Calculated properties

Compound & System & Method & Mean Bader charge on the bonded Al neighbors before the kick [e] & Mean Bader charge on the bonded O neighbors before the kick [e] \\
\hline
clean Al(110) + 2.2 O/nm² & recoil ejection of AlO from the surface, outward normal recoil on the AlO moiety as a whole, bridging ligands shared with neighbours included, surface coordination 6 Al-Al/1 Al-O/2 O-Al, Al 1.29 Å down from the highest atom, 0.90 nm² surface cell, 0 K & DFT (r2SCAN) & 0.33 & -1.77 \\